Relaxed structures from a DFT study of Co substituting for Al at the coincidence interface of RuAl(110) with Ta-terminated WC-type TaN(0001)

They can include metastable forms and reference structures, such as a clean host or a free molecule. Learned potentials proposed many of the starting structures, and made any amorphous part.

A periodic cell (Al71CoN60Ru72Ta80, net moment 1.5 μB), relaxed in r2SCAN with the first 64 atoms held:
284
Lattice="5.9655 8.4365 0 -11.931 8.4365 0 0.6049 -0.4314 24.0188" pbc="T T T"
Ru -0.198 3.877 0.05
Ru 2.674 3.873 0.046
Ru -9.371 7.977 0.029
Ru 2.785 8.096 0.05
Ru 5.657 8.091 0.046
Ru -6.388 12.195 0.029
Ru -3.021 3.96 0.136
Ru -6.536 7.944 0.085
Ru -0.039 8.178 0.136
Ru -3.553 12.163 0.085
Al -7.869 5.762 0.229
Al -4.887 9.981 0.229
Al 1.196 1.733 0.281
Al -4.742 5.963 0.293
Al 4.179 5.951 0.281
Al -1.648 6.105 0.28
Al -1.759 10.181 0.293
Al 1.334 10.323 0.28
Al -1.744 1.773 0.514
Al 1.239 5.992 0.514
Al -7.832 10.123 0.498
Al -4.849 14.341 0.498
N -7.121 5.087 20.329
N -4.138 9.305 20.329
N 0.288 2.91 20.411
N 2.993 4.179 20.408
N -2.124 4.574 20.388
N 0.577 5.854 20.417
N -4.454 6.329 20.361
N -9.497 6.762 20.38
N 3.271 7.128 20.411
N -1.829 7.568 20.38
N -6.803 8.029 20.374
N 5.976 8.397 20.408
N 0.858 8.792 20.388
N -9.223 9.69 20.395
N 3.56 10.072 20.417
N -1.472 10.547 20.361
N -6.514 10.981 20.38
N 1.154 11.786 20.38
N -3.82 12.247 20.374
N -6.24 13.908 20.395
Ta -5.48 4.962 21.841
Ta -7.744 6.663 21.811
Ta -5.074 7.925 21.828
Ta -2.498 9.18 21.841
Ta -4.761 10.881 21.811
Ta -2.091 12.143 21.828
Ta -0.699 1.495 21.908
Ta 2.005 2.802 21.868
Ta -3.192 3.158 21.86
Ta -0.463 4.375 21.855
Ta 2.284 5.713 21.908
Ta -2.798 6.119 21.855
Ta 4.987 7.02 21.868
Ta -0.21 7.376 21.86
Ta -10.173 8.265 21.854
Ta 2.52 8.593 21.855
Ta -7.499 9.578 21.879
Ta 0.185 10.337 21.855
Ta -7.19 12.484 21.854
Ta -4.517 13.796 21.879
Ru -2.602 7.623 24.012
Ru 0.381 11.841 24.012
Al -4.737 3.882 2.29
Ru -6.281 5.933 2.284
Ru -3.241 5.974 2.32
Al -10.754 8.018 2.336
Al -4.775 8.023 2.271
Al -1.755 8.1 2.291
Ru -6.262 10.118 2.337
Ru -3.298 10.151 2.283
Ru -0.259 10.192 2.321
Al -7.771 12.236 2.336
Al -1.793 12.241 2.271
Ru -3.279 14.336 2.337
Ru -0.243 1.739 2.412
Al -1.718 3.863 2.391
Al 1.213 3.88 2.359
Ru -0.287 5.989 2.387
Ru 2.741 5.958 2.412
Al -7.815 8.031 2.364
Al 1.265 8.081 2.391
Al 4.197 8.098 2.36
Ru -9.306 10.164 2.392
Ru 2.696 10.208 2.387
Al -4.831 12.249 2.364
Ru -6.324 14.383 2.392
Al -7.747 5.933 4.45
Al -4.764 5.945 4.433
Ru -9.26 8.046 4.44
Ru -6.25 8.039 4.414
Ru -3.27 8.055 4.416
Al -4.764 10.15 4.45
Al -1.783 10.164 4.436
Ru -6.275 12.261 4.44
Ru -3.268 12.26 4.417
Ru -0.285 12.274 4.414
Al -1.77 1.746 4.516
Al 1.196 1.74 4.541
Ru 2.696 3.841 4.466
Ru -3.267 3.851 4.455
Ru -0.285 3.86 4.483
Al -1.781 5.962 4.505
Al 1.211 5.964 4.516
Al 4.179 5.957 4.543
Ru -0.285 8.07 4.455
Ru 2.699 8.078 4.483
Ru 5.682 8.061 4.468
Al -7.749 10.15 4.465
Al 1.202 10.18 4.504
Al -4.767 14.368 4.464
Al -7.753 8.045 6.492
Al -4.771 8.041 6.538
Al -4.77 12.264 6.494
Al -1.78 12.259 6.53
Ru -0.288 1.748 6.627
Al -4.768 3.825 6.553
Al -1.783 3.851 6.606
Al 1.205 3.853 6.572
Ru -6.262 5.933 6.556
Ru -3.284 5.936 6.59
Ru -0.285 5.959 6.628
Ru 2.69 5.967 6.627
Al -1.786 8.043 6.554
Al -10.7 8.071 6.574
Al 1.2 8.069 6.606
Al 4.19 8.072 6.573
Ru -6.255 10.149 6.57
Ru -3.283 10.148 6.558
Ru -9.213 10.176 6.59
Ru -0.3 10.154 6.592
Ru 2.7 10.178 6.626
Al -7.731 12.29 6.561
Ru -6.227 14.399 6.589
Ru -3.272 14.375 6.569
Al -4.843 5.922 8.646
Ru -6.356 8.043 8.639
Al -1.856 10.132 8.647
Ru -6.194 12.283 8.647
Ru -3.333 12.256 8.623
Al 1.284 1.74 8.668
Ru -3.299 3.832 8.742
Ru -0.257 3.867 8.731
Ru 2.699 3.88 8.675
Al -7.758 5.889 8.676
Al -1.796 5.917 8.749
Al 4.258 5.972 8.667
Ru -3.289 8.002 8.677
Ru -0.32 8.05 8.742
Ru -9.121 8.054 8.688
Ru 2.729 8.088 8.73
Ru 5.695 8.097 8.674
Al -4.786 10.116 8.676
Al 1.193 10.131 8.748
Al -7.719 10.211 8.697
Ru -0.291 12.216 8.679
Al -4.726 14.429 8.691
Al -1.757 1.775 8.763
Al 1.222 5.996 8.765
Al -4.881 8.014 10.511
Al -10.667 8.101 10.538
Al -1.863 12.216 10.514
Al -7.71 12.325 10.538
Al -1.768 3.865 10.745
Al 1.219 8.08 10.741
Al -4.731 12.288 10.747
Al -4.872 3.637 10.79
Al 1.343 4.004 10.774
Al -1.909 7.863 10.787
Al 4.336 8.219 10.771
Ru -0.026 1.865 10.916
Ru -3.565 5.844 10.924
Ru 2.953 6.084 10.919
Ru -0.576 10.048 10.929
Ru -6.393 5.841 10.97
Ru -0.224 5.949 11.041
Co -7.639 8.059 11.005
Ru -3.407 10.068 10.988
Ru -9.117 10.152 10.98
Ru -6.276 10.22 10.966
Ru 2.767 10.159 11.042
Ru -6.145 14.421 10.989
Ru -3.247 14.455 10.97
Ta -5.106 7.891 13.145
Ta -2.137 12.122 13.145
Ta -0.803 1.468 13.21
Ta 1.929 2.691 13.201
Ta -3.092 3.265 13.209
Ta -0.411 4.421 13.204
Ta -5.375 4.973 13.212
Ta 2.18 5.682 13.212
Ta -2.689 6.223 13.202
Ta -7.812 6.611 13.168
Ta 4.903 6.91 13.21
Ta -0.107 7.481 13.208
Ta -10.262 8.254 13.156
Ta 2.57 8.641 13.204
Ta -2.378 9.186 13.218
Ta -7.565 9.545 13.165
Ta 0.293 10.442 13.205
Ta -4.817 10.805 13.175
Ta -7.261 12.464 13.153
Ta -4.557 13.779 13.174
N -7.11 5.081 14.642
N -6.844 8.015 14.637
N -4.131 9.294 14.645
N -1.437 10.558 14.649
N -6.547 10.94 14.638
N -3.856 12.231 14.635
N -6.273 13.886 14.646
N -3.572 15.157 14.642
N 0.261 2.882 14.676
N -4.739 3.391 14.704
N 2.962 4.168 14.651
N -2.07 4.627 14.688
N 0.555 5.868 14.682
N -4.42 6.341 14.65
N 3.243 7.1 14.679
N -1.754 7.607 14.706
N 5.94 8.388 14.655
N 0.912 8.847 14.689
N -9.258 9.671 14.651
N 3.537 10.088 14.681
Ta -0.708 1.502 16.098
Ta 1.979 2.774 16.086
Ta -3.074 3.216 16.099
Ta -0.401 4.461 16.098
Ta -5.445 4.926 16.081
Ta 2.275 5.719 16.098
Ta -2.764 6.182 16.09
Ta -7.838 6.608 16.061
Ta 4.961 6.993 16.088
Ta -0.09 7.434 16.099
Ta -5.147 7.881 16.051
Ta -10.245 8.266 16.064
Ta 2.581 8.68 16.099
Ta -2.463 9.144 16.083
Ta -7.549 9.547 16.067
Ta 0.219 10.401 16.09
Ta -4.855 10.826 16.061
Ta -2.163 12.1 16.051
Ta -7.261 12.483 16.062
Ta -4.566 13.764 16.069
N 0.293 2.91 17.541
N 2.985 4.185 17.533
N -2.085 4.613 17.536
N -7.142 5.061 17.501
N 0.596 5.867 17.542
N -4.459 6.329 17.513
N 3.275 7.129 17.541
N -1.781 7.579 17.529
N -6.839 8.018 17.504
N 5.967 8.404 17.534
N 0.897 8.831 17.536
N -4.16 9.279 17.503
N -9.238 9.677 17.521
N 3.578 10.086 17.542
N -1.476 10.548 17.512
N -6.553 10.956 17.51
N 1.201 11.797 17.529
N -3.857 12.236 17.504
N -6.255 13.895 17.521
N -3.571 15.174 17.51
Ta -7.832 6.616 18.938
Ta -5.145 7.881 18.941
Ta -4.849 10.834 18.938
Ta -2.163 12.099 18.941
Ta -0.702 1.506 18.996
Ta 1.991 2.781 18.975
Ta -3.089 3.194 18.976
Ta -0.406 4.46 18.982
Ta -5.452 4.919 18.952
Ta 2.281 5.724 18.995
Ta -2.781 6.162 18.965
Ta 4.974 7 18.976
Ta -0.107 7.413 18.976
Ta -10.229 8.283 18.964
Ta 2.576 8.678 18.982
Ta -2.469 9.137 18.952
Ta -7.535 9.562 18.967
Ta 0.202 10.381 18.965
Ta -7.246 12.501 18.963
Ta -4.552 13.78 18.967

A periodic cell (Al71CoN60Ru72Ta80, net moment 2 μB), relaxed in r2SCAN with the first 64 atoms held:
284
Lattice="5.9655 8.4365 0 -11.931 8.4365 0 0.6049 -0.4314 24.0188" pbc="T T T"
Ru -0.198 3.877 0.05
Ru 2.674 3.873 0.046
Ru -9.371 7.977 0.029
Ru 2.785 8.096 0.05
Ru 5.657 8.091 0.046
Ru -6.388 12.195 0.029
Ru -3.021 3.96 0.136
Ru -6.536 7.944 0.085
Ru -0.039 8.178 0.136
Ru -3.553 12.163 0.085
Al -7.869 5.762 0.229
Al -4.887 9.981 0.229
Al 1.196 1.733 0.281
Al -4.742 5.963 0.293
Al 4.179 5.951 0.281
Al -1.648 6.105 0.28
Al -1.759 10.181 0.293
Al 1.334 10.323 0.28
Al -1.744 1.773 0.514
Al 1.239 5.992 0.514
Al -7.832 10.123 0.498
Al -4.849 14.341 0.498
N -7.121 5.087 20.329
N -4.138 9.305 20.329
N 0.288 2.91 20.411
N 2.993 4.179 20.408
N -2.124 4.574 20.388
N 0.577 5.854 20.417
N -4.454 6.329 20.361
N -9.497 6.762 20.38
N 3.271 7.128 20.411
N -1.829 7.568 20.38
N -6.803 8.029 20.374
N 5.976 8.397 20.408
N 0.858 8.792 20.388
N -9.223 9.69 20.395
N 3.56 10.072 20.417
N -1.472 10.547 20.361
N -6.514 10.981 20.38
N 1.154 11.786 20.38
N -3.82 12.247 20.374
N -6.24 13.908 20.395
Ta -5.48 4.962 21.841
Ta -7.744 6.663 21.811
Ta -5.074 7.925 21.828
Ta -2.498 9.18 21.841
Ta -4.761 10.881 21.811
Ta -2.091 12.143 21.828
Ta -0.699 1.495 21.908
Ta 2.005 2.802 21.868
Ta -3.192 3.158 21.86
Ta -0.463 4.375 21.855
Ta 2.284 5.713 21.908
Ta -2.798 6.119 21.855
Ta 4.987 7.02 21.868
Ta -0.21 7.376 21.86
Ta -10.173 8.265 21.854
Ta 2.52 8.593 21.855
Ta -7.499 9.578 21.879
Ta 0.185 10.337 21.855
Ta -7.19 12.484 21.854
Ta -4.517 13.796 21.879
Ru -2.602 7.623 24.012
Ru 0.381 11.841 24.012
Al -4.741 3.883 2.292
Ru -6.282 5.935 2.283
Ru -3.244 5.975 2.321
Al -10.758 8.02 2.336
Al -4.776 8.026 2.27
Al -1.758 8.102 2.291
Ru -6.264 10.12 2.337
Ru -3.301 10.155 2.284
Ru -0.261 10.194 2.322
Al -7.775 12.238 2.334
Al -1.792 12.244 2.272
Ru -3.282 14.338 2.336
Ru -0.247 1.742 2.413
Al -1.724 3.865 2.394
Al 1.208 3.882 2.359
Ru -0.29 5.991 2.387
Ru 2.736 5.96 2.412
Al -7.818 8.033 2.362
Al 1.261 8.083 2.394
Al 4.191 8.1 2.359
Ru -9.31 10.166 2.392
Ru 2.693 10.21 2.387
Al -4.835 12.251 2.363
Ru -6.327 14.385 2.392
Al -7.754 5.935 4.448
Al -4.77 5.947 4.436
Ru -9.265 8.049 4.438
Ru -6.255 8.038 4.412
Ru -3.273 8.053 4.415
Al -1.787 10.165 4.436
Ru -6.282 12.267 4.437
Ru -3.271 12.259 4.414
Ru -0.291 12.274 4.417
Al 1.187 1.744 4.54
Al -1.781 1.752 4.519
Ru 2.689 3.848 4.462
Ru -3.274 3.855 4.46
Ru -0.292 3.864 4.486
Al -1.785 5.965 4.505
Al 1.205 5.971 4.518
Al 4.17 5.963 4.541
Ru -0.29 8.076 4.458
Ru 2.692 8.085 4.487
Ru 5.67 8.066 4.464
Al -7.754 10.153 4.464
Al -4.769 10.152 4.452
Al 1.197 10.184 4.51
Al -4.772 14.372 4.464
Al -4.773 8.044 6.528
Al -7.754 8.051 6.489
Al -4.771 12.269 6.489
Al -1.785 12.264 6.537
Ru -0.304 1.758 6.627
Al -4.772 3.832 6.564
Al -1.799 3.856 6.618
Al 1.197 3.86 6.571
Ru -6.274 5.93 6.554
Ru -3.288 5.937 6.594
Ru -0.293 5.964 6.631
Ru 2.682 5.978 6.629
Al -1.79 8.049 6.554
Al -10.729 8.076 6.556
Al 1.191 8.077 6.613
Al 4.175 8.081 6.577
Ru -9.224 10.182 6.584
Ru -6.263 10.158 6.568
Ru -3.286 10.15 6.559
Ru -0.306 10.166 6.599
Ru 2.688 10.189 6.643
Al -7.745 12.294 6.555
Ru -6.241 14.402 6.585
Ru -3.28 14.377 6.566
Al -4.845 5.933 8.642
Ru -9.191 8.057 8.63
Ru -6.325 8.053 8.627
Al -1.857 10.148 8.648
Ru -6.206 12.277 8.63
Ru -3.337 12.268 8.625
Al 1.262 1.756 8.665
Ru -0.274 3.878 8.729
Ru 2.69 3.884 8.673
Al -7.763 5.903 8.672
Al 4.246 5.976 8.667
Ru -3.286 8.008 8.675
Ru -0.332 8.051 8.75
Ru 2.714 8.1 8.745
Ru 5.67 8.105 8.676
Al -4.783 10.125 8.676
Al -7.735 10.206 8.689
Ru -0.269 12.233 8.708
Al -4.751 14.424 8.69
Al -1.774 1.79 8.772
Ru -3.341 3.84 8.796
Al -1.808 5.916 8.75
Al 1.217 6.002 8.766
Al 1.165 10.147 8.776
Al -4.847 8.013 10.515
Al -10.691 8.104 10.531
Al -1.862 12.234 10.515
Al -7.706 12.322 10.53
Al -7.748 8.064 10.743
Al -4.762 12.282 10.74
Al -1.766 3.864 10.755
Al 1.333 4.002 10.772
Al -1.914 7.865 10.79
Al 1.205 8.085 10.755
Al 4.307 8.232 10.777
Ru -0.044 1.86 10.914
Ru -3.588 5.808 10.932
Ru 2.943 6.08 10.917
Ru -0.587 10.068 10.913
Co -4.916 3.663 10.99
Ru -6.374 5.848 10.964
Ru -0.224 5.95 11.042
Ru -3.411 10.082 10.99
Ru -9.15 10.205 10.991
Ru -6.271 10.201 10.981
Ru 2.687 10.204 11.043
Ru -6.161 14.423 10.991
Ru -3.281 14.419 10.98
Ta -5.117 7.891 13.146
Ta -2.118 12.104 13.15
Ta -0.8 1.471 13.21
Ta 1.924 2.692 13.211
Ta -3.073 3.268 13.211
Ta -0.407 4.422 13.207
Ta -5.353 4.968 13.195
Ta 2.182 5.685 13.211
Ta -2.688 6.223 13.196
Ta -7.774 6.582 13.177
Ta 4.909 6.91 13.208
Ta -0.104 7.479 13.212
Ta -10.243 8.25 13.151
Ta 2.574 8.639 13.203
Ta -2.37 9.184 13.219
Ta -7.542 9.56 13.177
Ta 0.302 10.438 13.191
Ta -4.802 10.806 13.179
Ta -7.261 12.471 13.151
Ta -4.555 13.779 13.175
N -7.107 5.076 14.643
N -4.411 6.337 14.646
N -6.834 8.012 14.638
N -4.126 9.296 14.643
N -9.254 9.666 14.649
N -6.549 10.938 14.637
N -3.849 12.23 14.636
N -6.271 13.885 14.646
N -3.564 15.155 14.636
N 0.264 2.882 14.681
N -4.735 3.386 14.695
N 2.965 4.168 14.652
N -2.065 4.628 14.689
N 0.558 5.868 14.684
N 3.246 7.099 14.678
N -1.752 7.606 14.706
N 5.948 8.386 14.651
N 0.917 8.845 14.684
N 3.541 10.086 14.684
N -1.431 10.554 14.651
Ta -0.705 1.501 16.098
Ta 1.982 2.774 16.088
Ta -3.071 3.215 16.098
Ta -0.398 4.461 16.101
Ta -5.441 4.924 16.078
Ta 2.278 5.719 16.098
Ta -2.76 6.181 16.089
Ta -7.834 6.606 16.062
Ta 4.965 6.992 16.087
Ta -0.088 7.433 16.1
Ta -5.143 7.879 16.052
Ta -10.241 8.264 16.062
Ta 2.585 8.679 16.098
Ta -2.459 9.142 16.083
Ta -7.546 9.544 16.069
Ta 0.223 10.4 16.087
Ta -4.852 10.825 16.062
Ta -2.159 12.097 16.052
Ta -7.259 12.482 16.062
Ta -4.563 13.762 16.067
N 0.295 2.909 17.541
N 2.987 4.185 17.533
N -2.084 4.612 17.537
N -7.139 5.06 17.501
N 0.598 5.867 17.543
N -4.456 6.328 17.511
N 3.278 7.128 17.54
N -1.779 7.578 17.529
N -6.837 8.016 17.504
N 5.969 8.403 17.532
N 0.9 8.831 17.536
N -4.158 9.278 17.502
N -9.236 9.675 17.521
N 3.58 10.085 17.542
N -1.473 10.546 17.512
N -6.551 10.955 17.51
N 1.204 11.796 17.527
N -3.854 12.235 17.504
N -6.253 13.894 17.52
N -3.568 15.173 17.509
Ta -7.83 6.615 18.938
Ta -5.144 7.88 18.941
Ta -4.848 10.834 18.939
Ta -2.161 12.098 18.941
Ta -0.701 1.505 18.996
Ta 1.992 2.781 18.976
Ta -3.088 3.194 18.976
Ta -0.405 4.459 18.982
Ta -5.451 4.918 18.951
Ta 2.282 5.723 18.996
Ta -2.78 6.162 18.965
Ta 4.975 6.999 18.975
Ta -0.105 7.412 18.976
Ta -10.228 8.282 18.964
Ta 2.578 8.677 18.982
Ta -2.468 9.137 18.952
Ta -7.534 9.561 18.967
Ta 0.203 10.38 18.964
Ta -7.245 12.501 18.964
Ta -4.551 13.779 18.967

A periodic cell (Al71CoN60Ru72Ta80, net moment 3.2 μB), relaxed in r2SCAN with the first 64 atoms held:
284
Lattice="5.9655 8.4365 0 -11.931 8.4365 0 0.6049 -0.4314 24.0188" pbc="T T T"
Ru -0.198 3.877 0.05
Ru 2.674 3.873 0.046
Ru -9.371 7.977 0.029
Ru 2.785 8.096 0.05
Ru 5.657 8.091 0.046
Ru -6.388 12.195 0.029
Ru -3.021 3.96 0.136
Ru -6.536 7.944 0.085
Ru -0.039 8.178 0.136
Ru -3.553 12.163 0.085
Al -7.869 5.762 0.229
Al -4.887 9.981 0.229
Al 1.196 1.733 0.281
Al -4.742 5.963 0.293
Al 4.179 5.951 0.281
Al -1.648 6.105 0.28
Al -1.759 10.181 0.293
Al 1.334 10.323 0.28
Al -1.744 1.773 0.514
Al 1.239 5.992 0.514
Al -7.832 10.123 0.498
Al -4.849 14.341 0.498
N -7.121 5.087 20.329
N -4.138 9.305 20.329
N 0.288 2.91 20.411
N 2.993 4.179 20.408
N -2.124 4.574 20.388
N 0.577 5.854 20.417
N -4.454 6.329 20.361
N -9.497 6.762 20.38
N 3.271 7.128 20.411
N -1.829 7.568 20.38
N -6.803 8.029 20.374
N 5.976 8.397 20.408
N 0.858 8.792 20.388
N -9.223 9.69 20.395
N 3.56 10.072 20.417
N -1.472 10.547 20.361
N -6.514 10.981 20.38
N 1.154 11.786 20.38
N -3.82 12.247 20.374
N -6.24 13.908 20.395
Ta -5.48 4.962 21.841
Ta -7.744 6.663 21.811
Ta -5.074 7.925 21.828
Ta -2.498 9.18 21.841
Ta -4.761 10.881 21.811
Ta -2.091 12.143 21.828
Ta -0.699 1.495 21.908
Ta 2.005 2.802 21.868
Ta -3.192 3.158 21.86
Ta -0.463 4.375 21.855
Ta 2.284 5.713 21.908
Ta -2.798 6.119 21.855
Ta 4.987 7.02 21.868
Ta -0.21 7.376 21.86
Ta -10.173 8.265 21.854
Ta 2.52 8.593 21.855
Ta -7.499 9.578 21.879
Ta 0.185 10.337 21.855
Ta -7.19 12.484 21.854
Ta -4.517 13.796 21.879
Ru -2.602 7.623 24.012
Ru 0.381 11.841 24.012
Al -4.745 3.879 2.289
Ru -6.286 5.93 2.283
Ru -3.247 5.97 2.321
Al -10.759 8.014 2.337
Al -4.782 8.02 2.272
Al -1.762 8.097 2.29
Ru -6.267 10.113 2.338
Ru -3.304 10.148 2.284
Ru -0.264 10.189 2.32
Al -7.777 12.233 2.337
Al -1.798 12.239 2.271
Ru -3.284 14.332 2.337
Ru -0.247 1.736 2.413
Al -1.724 3.859 2.391
Al 1.207 3.877 2.358
Ru -0.292 5.986 2.386
Ru 2.734 5.954 2.412
Al -7.822 8.027 2.364
Al 1.259 8.078 2.391
Al 4.189 8.094 2.357
Ru -9.312 10.16 2.391
Ru 2.691 10.205 2.385
Al -4.839 12.245 2.364
Ru -6.328 14.378 2.391
Al -4.777 5.939 4.434
Ru -9.269 8.039 4.442
Ru -6.264 8.033 4.418
Ru -3.281 8.048 4.414
Al -1.793 10.157 4.433
Ru -6.287 12.259 4.44
Ru -3.278 12.254 4.416
Ru -0.297 12.266 4.414
Al -1.783 1.738 4.515
Al 1.185 1.732 4.543
Ru -3.277 3.846 4.453
Ru 2.685 3.832 4.464
Ru -0.297 3.85 4.484
Al -7.759 5.927 4.452
Al -1.791 5.956 4.504
Al 1.2 5.955 4.513
Al 4.166 5.951 4.538
Ru -0.295 8.064 4.452
Ru 2.687 8.071 4.482
Ru 5.667 8.055 4.462
Al -7.761 10.143 4.466
Al -4.777 10.146 4.452
Al 1.192 10.175 4.503
Al -4.776 14.362 4.465
Al -4.778 3.819 6.55
Al -7.776 8.035 6.511
Al -4.786 8.033 6.533
Al -4.781 12.255 6.495
Al -1.801 12.254 6.529
Ru -0.309 1.734 6.629
Al -1.798 3.844 6.605
Al 1.189 3.843 6.568
Ru -6.279 5.922 6.556
Ru -3.298 5.931 6.589
Ru -0.297 5.952 6.626
Ru 2.673 5.959 6.622
Al -1.796 8.036 6.551
Al -10.731 8.059 6.558
Al 1.183 8.064 6.603
Al 4.175 8.062 6.571
Ru -6.276 10.142 6.569
Ru -3.295 10.138 6.555
Ru -0.314 10.15 6.589
Ru -9.232 10.156 6.596
Ru 2.685 10.17 6.626
Al -7.754 12.278 6.554
Ru -6.248 14.39 6.585
Ru -3.29 14.372 6.575
Al -4.854 5.911 8.649
Ru -6.352 8.031 8.634
Al -1.866 10.124 8.649
Ru -6.228 12.247 8.632
Ru -3.348 12.244 8.627
Al 1.247 1.749 8.675
Ru -3.316 3.828 8.742
Ru -0.279 3.865 8.728
Ru 2.679 3.866 8.668
Al -7.784 5.896 8.675
Al -1.81 5.913 8.747
Al 4.237 5.955 8.658
Ru -9.268 8.038 8.717
Ru -3.298 7.995 8.671
Ru -0.33 8.043 8.743
Ru 2.714 8.081 8.721
Ru 5.685 8.082 8.681
Al -4.797 10.105 8.673
Al 1.175 10.128 8.748
Al -7.757 10.174 8.696
Ru -0.311 12.215 8.668
Al -4.77 14.382 8.694
Al -1.775 1.766 8.76
Al 1.208 5.987 8.762
Al -4.863 8.001 10.513
Al -1.873 12.212 10.512
Al -7.733 12.289 10.533
Al -1.78 3.856 10.743
Co -10.758 8.052 10.685
Al 1.211 8.07 10.742
Al -4.776 12.255 10.739
Al -4.903 3.645 10.787
Al 1.319 3.992 10.765
Al -1.919 7.864 10.787
Al -7.768 8.048 10.77
Al 4.31 8.208 10.77
Ru -0.05 1.84 10.9
Ru -3.566 5.831 10.931
Ru 2.931 6.065 10.903
Ru -0.579 10.045 10.932
Ru -6.403 5.854 10.989
Ru -0.241 5.942 11.041
Ru -3.418 10.068 10.99
Ru -9.18 10.178 11.003
Ru -6.284 10.177 10.975
Ru 2.739 10.159 11.036
Ru -6.186 14.378 10.952
Ru -3.303 14.391 10.974
Ta -10.215 8.269 13.131
Ta -2.12 12.114 13.146
Ta -7.253 12.481 13.146
Ta -0.789 1.481 13.207
Ta 1.936 2.715 13.211
Ta -3.089 3.262 13.209
Ta -0.408 4.43 13.205
Ta -5.353 4.971 13.222
Ta 2.191 5.697 13.208
Ta -2.684 6.223 13.207
Ta -7.78 6.584 13.189
Ta 4.934 6.924 13.193
Ta -0.107 7.484 13.209
Ta -5.107 7.895 13.151
Ta 2.578 8.645 13.202
Ta -2.37 9.19 13.222
Ta -7.538 9.565 13.181
Ta 0.3 10.444 13.207
Ta -4.802 10.803 13.183
Ta -4.558 13.785 13.165
N -7.104 5.081 14.649
N -6.827 8.015 14.64
N 5.965 8.395 14.64
N -4.123 9.299 14.648
N -9.25 9.676 14.65
N -6.544 10.943 14.639
N -3.846 12.233 14.633
N -6.264 13.891 14.637
N -3.563 15.166 14.633
N 0.269 2.888 14.677
N -4.731 3.391 14.709
N 2.973 4.178 14.652
N -2.065 4.63 14.69
N 0.561 5.872 14.68
N -4.411 6.341 14.656
N 3.255 7.104 14.671
N -1.749 7.609 14.709
N 0.919 8.849 14.688
N 3.546 10.09 14.678
N -1.428 10.558 14.655
Ta -0.7 1.504 16.095
Ta 1.987 2.78 16.087
Ta -3.066 3.217 16.1
Ta -0.395 4.464 16.099
Ta -5.44 4.926 16.087
Ta 2.283 5.724 16.096
Ta -2.758 6.184 16.093
Ta -7.833 6.611 16.065
Ta 4.971 6.998 16.079
Ta -0.084 7.436 16.1
Ta -5.14 7.882 16.056
Ta -10.236 8.27 16.061
Ta 2.59 8.681 16.097
Ta -2.457 9.145 16.086
Ta -7.542 9.55 16.07
Ta 0.225 10.402 16.093
Ta -4.849 10.83 16.064
Ta -2.158 12.1 16.054
Ta -7.254 12.488 16.061
Ta -4.559 13.768 16.064
N 0.298 2.912 17.54
N 2.99 4.189 17.532
N -2.081 4.614 17.537
N -7.139 5.062 17.504
N 0.601 5.869 17.541
N -4.454 6.33 17.515
N -9.531 6.739 17.509
N 3.282 7.131 17.538
N -1.776 7.58 17.53
N -6.835 8.019 17.506
N 5.971 8.406 17.53
N 0.903 8.832 17.536
N -4.156 9.281 17.504
N -9.233 9.68 17.521
N 3.583 10.087 17.541
N -1.472 10.548 17.514
N -6.549 10.959 17.511
N 1.206 11.798 17.531
N -3.853 12.238 17.504
N -6.25 13.899 17.518
Ta -7.83 6.617 18.939
Ta -5.143 7.882 18.942
Ta -4.847 10.835 18.939
Ta -2.161 12.1 18.942
Ta -0.699 1.506 18.995
Ta 1.994 2.783 18.976
Ta -3.087 3.194 18.977
Ta -0.403 4.46 18.982
Ta -5.45 4.919 18.954
Ta 2.284 5.725 18.995
Ta -2.778 6.163 18.966
Ta 4.977 7.001 18.973
Ta -0.104 7.413 18.977
Ta -10.227 8.284 18.963
Ta 2.58 8.678 18.981
Ta -2.467 9.138 18.953
Ta -7.533 9.563 18.968
Ta 0.205 10.381 18.966
Ta -7.244 12.503 18.963
Ta -4.55 13.781 18.966
